DFT results

compound, symmetry, system, functional, strain energy [meV per atom], shear stress τ [GPa]
zinc-blende boron nitride, -, applied [110]–[001] shear of +2.25%, LAK, 4.380, 10.54
GaAlBiSb, "Cc, no. 9", applied [001]–[010] shear of +4.5%, PBEsol, 5.306, 1.265